Calculated properties

- the reaction C2H5* → CH3* + CH2* on Si-terminated PtSi(011) (axes b < a < c): rev-vdW-DF2 d(C–C) at the saddle point for the bond being cleaved 2.19 angstrom, ν‡ (magnitude of the imaginary frequency, fixed slab) 679 cm⁻¹, net adsorbate charge at the transition state from Bader analysis -0.72 e, zero-point energy correction to the forward activation energy -0.13 eV
- C15 ZrMo₂ (space group Fd3̄m), (111) top surface, current along [10-1], single crystal with fully diffuse surfaces: r2SCAN + a Boltzmann size-effect model (remark: not checked against measurements; its bulk resistivity comes from a calculation that missed its lab check) 295 K resistivity of a 5 nm-thick film 22.4 micro-ohm cm, 295 K resistivity of a 10 nm-thick film 17.9 micro-ohm cm, 295 K resistivity of a 20 nm-thick film 15.4 micro-ohm cm
- Mo(PF)F* on Mo(110): r2SCAN+rVV10//rev-vdW-DF2 (remark: the same calculation in rev-vdW-DF2 missed its lab check) formation energy ΔEf with respect to solid molybdenum and gaseous HF, PH₃ and H₂ -3.42 eV
- gaseous MoO(acac)2, name: bis(acetylacetonato)oxomolybdenum: ωB97X-D3(BJ) Hirshfeld atomic charge of Mo 0.67 e, Hirshfeld (stockholder) charge of the terminal O directly attached to the central Mo -0.37 e, Hirshfeld charge on each acetylacetonato ligand -0.15 e
- Si(111) capped by a monolayer of H, one on each topmost Si, etch step (*Si)SiH2(OH) + HF(g) + H2O(g) → *SiH + H2O(g) + SiH2F(OH)(g) (HF breaking the last Si-Si back bond, with H2O as the proton's relay), 1.15 nm² cell: transition-state theory on HSE06-D3(BJ)//r2SCAN+rVV10 (remark: r2SCAN+rVV10 missed its lab check on barriers) log10 of the rate coefficient in s⁻¹ for crossing the activation barrier from the adsorbed state, 25 °C -11.3, log10 of the rate coefficient in s⁻¹ for crossing the activation barrier from the adsorbed state, 250 °C -1.9, log10 of the rate coefficient in s⁻¹ for crossing the activation barrier from the adsorbed state, 600 °C 3.1
- one Ru-for-Si substitution 1.9 Å deep in TaSi₂(101̄2) with Si termination: rev-vdW-DF2 (remark: this method missed its lab check on pure metals) E_sub (Ru replacing Si, solid Ru and Si as references) 1.13 eV, E_segr from a like site at 4.2 Å depth to this site (negative if exothermic) -0.54 eV
- splitting of adsorbed NO into nitrogen and oxygen adatoms on the aluminum-terminated (110) face of gamma-phase TiAl: optB88-vdW//rev-vdW-DF2 (remark: the same calculation in rev-vdW-DF2 missed its lab check; no saddle was found on the path) maximum energy along the proposed reaction path, relative to the adsorbed reactant 0.00 eV
- bixbyite In2O3 (space group Ia-3), Ge on In's site, S6-symmetric In site, charge +1, no free-carrier scattering, 1e20 defects/cm³, 300 K, relaxation-time approximation: r2SCAN + T-matrix and Boltzmann transport (remark: this method missed its lab check on dopants that give free carriers; the defect's scattering is probably a little low) cut-off frequency below which phonon modes account for 50% of the lattice heat conduction 1.5 THz, phonon mean free path at 50% cumulative thermal conductivity 120 nm
- reaction TiCp(NH)* → TiCpN* + H* on N/Ti-terminated TiN(100): RPBE//rev-vdW-DF2 (remark: the barrier may be too low, as DFT didn't follow the whole path) transition-state energy relative to the adsorbed reactant 1.19 eV
- amorphous TiO2 with 4.1 OH per nm², reaction O-H* + MoO2Cl2 → O-MoO2Cl* + HCl at a full inhibitor layer of butylphosphonic acid (bound by BuPO3H2 + OH* → PC4H10O3* + H2O; 3.4 per nm²), less one molecule per cell,, 1.46 nm² cell, gas at 10 Pa: transition-state theory on ωB97M-V//r2SCAN+rVV10 (remark: not checked against measurements; a lower path may exist; an unconfirmed saddle; one patch of a glass that a learned potential made; the reference layer relaxed to a lower form; the separated products may be too high; with estimated vibrations) log10 of the net rate per site in s⁻¹ at 250 °C, ignoring competing reactions -8.7, log10 of the net rate per site in s⁻¹ at 400 °C, ignoring competing reactions -6.3, log10 of the net rate per site in s⁻¹ at 550 °C, ignoring competing reactions -4.9
- the aqueous oxidation of the Si-Si bond of Si(AsH2)(SiH3)(OH)-SiH3 (a cluster model of silicon with arsenic) by H2O2, 3 further explicit waters, etchant at 1 mol/L, multistep oxidation: r2SCAN-D4/SMD//B3LYP-D4 (remark: this method missed its lab check; the change with temperature is unreliable) log10 of the per-bond transition state theory rate in s⁻¹ at 80 °C in 1 M etchant 1.5
- one F atom replacing one O atom in amorphous Ga-Zn oxide (Ga:Zn atomic ratio 2:1), at an O site originally bonded to Ga at 1.86 Å, Ga at 1.92 Å, Ga at 2.02 Å, Fermi level at the conduction band minimum, against ½F2 and ½O2: r2SCAN meta-GGA (remark: a learned potential made the glass; not checked against measurements; one site in one model) formation energy in charge state +1 -0.60 eV, formation energy in charge state -1 0.00 eV
- gaseous Al(OEt), name: ethoxoaluminium: binary-encounter-Bethe (BEB) theory on Hartree-Fock orbitals with an ωB97M-V threshold (remark: not checked against measurements) 70 eV total electron ionisation (EI) cross-section 9.99 Å², 100 eV total electron ionisation (EI) cross-section 9.60 Å², 200 eV total electron ionisation (EI) cross-section 7.52 Å², 500 eV total electron ionisation (EI) cross-section 4.38 Å², 1000 eV total electron ionisation (EI) cross-section 2.65 Å²
- amorphous InZnO_x (In/Zn = 1/3), Zn atom (bonded to 4 O; 3.07 Å from the defect) at interstitial H (charge -1; as H on metal; nearest metals Zn at 1.7 Å, Zn at 1.7 Å, Zn at 2.9 Å, In at 2.9 Å and Zn at 3.1 Å): LAK on r2SCAN geometries (remark: such values missed their lab check; a learned potential made the glass; usually not the lowest form at this charge) ⁶⁷Zn NQCC (C_Q) 20.3 MHz
- Al/Ir-terminated IrAl(110) with one outermost Al atom replaced by Nb: rev-vdW-DF2 z(Nb) − z(top atoms of clean surface) -0.02 angstrom, Nb displacement from the ideal lattice site 0.02 angstrom, distance from the niobium atom to its nearest iridium neighbor 2.65 angstrom, distance from the niobium atom to its nearest aluminum neighbor 2.99 angstrom, atoms-in-molecules (AIM) charge of niobium 1.33 e, maximum host-atom displacement Δr_max 0.14 angstrom
- melt-quenched amorphous InGaZnO₄ (quench rate 270 K/ps), O atom (of a hydroxyl; neighbours Zn at 2.08 Å (which has 4 O), In at 2.22 Å (6 O), In at 2.25 Å (6 O); H at 0.971 Å; 0.97 Å from the defect) at interstitial H (charge +1; as a hydroxyl; nearest metals In at 2.7 Å, Zn at 2.8 Å, In at 2.8 Å, In at 3.1 Å and In at 3.1 Å): r2SCAN meta-GGA (remark: such values missed their lab check; a learned potential made the glass; includes a lasting rearrangement of the glass) nuclear quadrupole coupling constant C_Q of ¹⁷O -6.44 MHz, quadrupole asymmetry parameter η 0.11